Computed values

We ran r2SCAN on C incorporated on the Si sublattice in β-Si₃N₄ (P6₃/m) (charge -2, C1 symmetry) (remark: the defect has a further local mode, which wasn't calculated) and found that its mean separation of the defect's carbon atom from 3 neighbouring nitrogen atoms is 1.519 Å and its total spin magnetic moment is 0 Bohr magnetons.